1. CH3CH2I on Rh(111) with 5.0 preadsorbed I atoms per nm², supercell area of 1.01 nm²: rev-vdW-DF2 closest I(ads)–Rh(surf) contact 2.74 Å, d_max(C-H) within the adsorbate 1.10 Å, internal C-C bond length of the adsorbate 1.51 Å, C–I bond length in the adsorbate 2.22 Å